Computed values

According to rSCAN, the (11-20) surface of AlB2 in P6/mmm (9.0 Å film) has a work function Φ of 4.90 eV.
According to r²SCAN, a (0 0 1)-oriented Al2Ni surface in Immm (12.0 Å thick film) has a work function Φ of 4.15 eV.
According to PBE+D3(BJ), a 2D form of WNbS3Se in Cm (thickness of 2 layers) (remark: doubtful) has a work function Φ of 5.58 eV.
At the GGA-PBEsol level, a (1 1 0)-oriented Mo4Nb3 surface in C2/m (8.7 Å thick film) shows a work function Φ of 4.33 eV.
According to PBE+D2, a 2D form of SnCuO2 in P4mm (thickness of 3 layers) (remark: doubtful) has a work function Φ of 5.01 eV.
According to GGA-PBEsol, the (11-20) surface of TiNiSi4 in R-3m (5.5 Å film) has a work function Φ of 4.69 eV.
At the GGA-PBE level, a (1 1 1)-oriented AuCo3 surface in Pm-3m (6.3 Å thick film) shows a work function Φ of 4.79 eV.
At the GGA-PBEsol level, a (10-10)-oriented ReMo surface in R-3m (6.4 Å thick film) shows a work function Φ of 4.22 eV.
At the DFT-LDA level, a (1 0 0)-oriented Cu5Ni surface in C2/m (8.2 Å thick film) shows a work function Φ of 5.19 eV.
At the DFT-LDA level, a (1 0 0)-oriented Cu4Ni surface in C2/m (3.6 Å thick film) shows a work function Φ of 5.20 eV.
According to vdW-DF-cx, a (1 1 0)-oriented SrSi2 surface in I41/amd (7.7 Å thick film) has a work function Φ of 3.08 eV.
At the GGA-PBE level, a (11-20)-oriented anti-CdI2-type Ti2O surface in P-3m1 (4.5 Å thick film) shows a work function Φ of 3.29 eV.
At the GGA-PBE level, a thin (11-20)-oriented layer of AgAu (approximately 9 Å thick, {110} in cubic notation, with mercury replacing the outermost silver) shows a work function Φ of 4.46 eV.
According to DFT-LDA, a (1 0 0)-oriented NbTaP2 surface in Imm2 (9.9 Å thick film) has a work function Φ of 4.85 eV.
At the GGA-PBE level, a thin (010)-oriented layer of NiFeB2 (~9 Å thick, indexed on the ordered crystal's axes, outermost Fe replaced by Mn) shows a work function Φ of 4.99 eV.
At the PW91 level, the (10-11) surface of PtTe in R-3m (13.5 Å film) shows a work function Φ of 4.67 eV.
At the DFT-LDA level, a 2D form of ScGe2SbS5 in P3m1 (thickness of 2 layers) (remark: doubtful) shows a work function Φ of 6.82 eV.
At the GGA-PBE level, the (100) surface of Zn3Ge in I4/mmm (6.0 Å film) shows a work function Φ of 4.44 eV.
According to GGA-PBE, the (010) surface of PdNiSi2 in Pmc21 (5.8 Å film) has a work function Φ of 4.33 eV.
According to GGA-PBEsol, a 2D form of Mn2P2As3Cl3 in P31m (thickness of 2 layers) (remark: doubtful) has a work function Φ of 5.71 eV.
At the DFT-LDA level, a thin (010)-oriented layer of LiBC5 (~12 Å slab cut parallel to {10-10} of the hexagonal parent structure, with Ge occupying the outermost C sites) shows a work function Φ of 3.75 eV.
According to DFT-LDA, a (0 0 1)-oriented Bi2Ca surface in Cmcm (9.0 Å thick film) has a work function Φ of 3.82 eV.
At the GGA-PBE level, a (10-10)-oriented InPtLa surface in P-62m (13.4 Å thick film) shows a work function Φ of 2.93 eV.
According to GGA-PBEsol, the (11-20) surface of AgAl in R-3m (7.3 Å film) has a work function Φ of 4.45 eV.